First-principles data

SiO2 on Si(001) under 1.5% biaxial tensile strain, Si atom (bonded to 2 O at 1.63 to 1.66 Å and 2 Si at 2.37 to 2.43 Å; 3.8 Å from the defect's centre; 2.1 Å into the Si from the interface) at a Si vacancy (charge 0; 2.1 Å into the Si from the interface) in a stack | HSE06 ΔSCF (remark: atoms' shifts narrowly missed their lab check; one small model of the interface; atoms move off their sites; the frozen core made Si's shifts 12% too large in test molecules) | Si 2p core-level shift relative to the mean binding energy inside defect-free Si 1.63 eV